Computed values

Crystal  Space group  Method  ΔEf [eV/atom]
TiZrB2  Amm2  SevenNet-l3i5 (machine-learned potential)  -0.72
CoZrF6  R-3  DFT-PBEsol  -2.94
trigonal Ca₃Mg₂Cu₂As₄  P3̄m1, trigonal  vdW-DF3-opt1  -0.91
hexagonal RbY₂TlSe₄  P6̄m2, hexagonal  SCAN+rVV10  -1.79